DFT results

* NbNiGe in Pnma, +1% biaxial strain in the (001) plane: PET-MAD-S 1.6 (machine-learned potential) energy relative to the unstrained cell 2.492 meV/atom, mean in-plane stress, positive in tension 2.777 GPa
* cubic lithium zinc titanium oxide Li2ZnTi3O8 in P213, +0.8% biaxial strain in the (001) plane: PET-MAD-S 1.6 (machine-learned potential) energy relative to the unstrained cell 0.711 meV/atom, mean in-plane stress, positive in tension 1.329 GPa
* t-hafnium dioxide, +0.8% uniaxial strain along [110]: PBEsol energy relative to the unstrained cell 0.913 meV/atom, uniaxial stress, positive in tension 3.711 GPa
* monoclinic intermetallic Fe5Co2 in C2/m, -1.5% uniaxial strain along [010]: EAM (force field) energy relative to the unstrained cell 0.764 meV/atom, uniaxial stress, positive in tension -1.404 GPa
* rhombohedral silver zirconium fluoride Ag7Zr6F31 in R-3, -1% uniaxial strain along [11-20]: PBEsol energy relative to the unstrained cell 0.315 meV/atom, uniaxial stress, positive in tension -0.812 GPa
* tetragonal yttrium iron boride YFeB in P4/nmm, +2% biaxial strain in the (001) plane: MACE-MPA-0 (machine-learned potential) energy relative to the unstrained cell 5.518 meV/atom, mean in-plane stress, positive in tension 2.801 GPa
* monoclinic intermetallic Ca2Au2Ga3Al in Cm, +2.4% uniaxial strain along [100]: MACE-MPA-0 (machine-learned potential) energy relative to the unstrained cell 3.104 meV/atom, uniaxial stress, positive in tension 2.011 GPa
* triclinic C4H5N3O5 in P-1, -3.6% biaxial strain in the (001) plane, other dimensions held: rVV10 energy relative to the unstrained cell 5.687 meV/atom, mean in-plane stress, positive in tension -3.007 GPa
* MgTe in F-43m, +1% biaxial strain in the (110) plane: WC energy relative to the unstrained cell 1.171 meV/atom, mean in-plane stress, positive in tension 0.546 GPa
* cubic intermetallic MoMnFeZn in F-43m, -4.5% biaxial strain in the (001) plane, other dimensions held: CHGNet 0.3.0 (machine-learned potential) energy relative to the unstrained cell 62.11 meV/atom, mean in-plane stress, positive in tension -19.48 GPa
* Ti6ZnGa in Pm-3, +4.5% biaxial strain in the (001) plane, other dimensions held: PET-OMat-S (machine-learned potential) energy relative to the unstrained cell 51.16 meV/atom, mean in-plane stress, positive in tension 9.957 GPa
* monoclinic Ca2N2Br in C2/c, -1% biaxial strain in the (010) plane: r²SCAN energy relative to the unstrained cell 1.360 meV/atom, mean in-plane stress, positive in tension -1.071 GPa
* orthorhombic Ga4BPAs4 in Imm2, +2% biaxial strain in the (100) plane: r²SCAN energy relative to the unstrained cell 9.414 meV/atom, mean in-plane stress, positive in tension 3.621 GPa
* Y3GaO6 in Cmc21, +2% biaxial strain in the (001) plane: PBEsol energy relative to the unstrained cell 8.254 meV/atom, mean in-plane stress, positive in tension 5.112 GPa
* tetragonal potassium lithium chromium oxide KLiCrO4 in I-4, +2% biaxial strain in the (001) plane: r²SCAN energy relative to the unstrained cell 1.051 meV/atom, mean in-plane stress, positive in tension 0.642 GPa
* tetragonal Sc2Bi2TeSe in P4mm, +2% biaxial strain in the (100) plane: HSE03 energy relative to the unstrained cell 5.333 meV/atom, mean in-plane stress, positive in tension 1.429 GPa
* triclinic AlAsSSe3 in P1, -0.8% uniaxial strain along [010]: PET-MAD-S 1.6 (machine-learned potential) energy relative to the unstrained cell 0.116 meV/atom, uniaxial stress, positive in tension -0.170 GPa
* Ga2Al3O8 in C2/m, -1.5% uniaxial strain along [100]: MACE-MPA-0 (machine-learned potential) energy relative to the unstrained cell 1.154 meV/atom, uniaxial stress, positive in tension -2.440 GPa
* hcp Mg in P63/mmc, +2% biaxial strain in the (0001) plane: EAM (force field) energy relative to the unstrained cell 5.053 meV/atom, mean in-plane stress, positive in tension 1.740 GPa
* rhombohedral Pb2CoTeO6 in R-3, +1.2% uniaxial strain along [0001]: PET-OMat-S (machine-learned potential) energy relative to the unstrained cell 0.851 meV/atom, uniaxial stress, positive in tension 1.729 GPa
* orthorhombic intermetallic Au3Ag4 in Immm, +2.25% uniaxial strain along [100]: EAM (force field) energy relative to the unstrained cell 2.536 meV/atom, uniaxial stress, positive in tension 2.014 GPa
* triclinic intermetallic HfNb3In2 in P1, -3% biaxial strain in the (001) plane, other dimensions held: SevenNet-l3i5 (machine-learned potential) energy relative to the unstrained cell 33.17 meV/atom, mean in-plane stress, positive in tension -9.658 GPa
* tungsten molybdenum oxide WMoO6, nanosheet, +2% biaxial strain in its plane: r²SCAN energy relative to the unstrained cell 8.139 meV/atom, mean in-plane stress, positive in tension 3.706 N/m
* monoclinic C6Cl2N2S4 in P21/c, +2.4% biaxial strain in the (001) plane: PET-OMat-S+D3(BJ) (machine-learned potential) (remark: doubtful: it relaxed to a cell whose proportions differ from the given one's by over 8%) energy relative to the unstrained cell 1.222 meV/atom, mean in-plane stress, positive in tension 0.384 GPa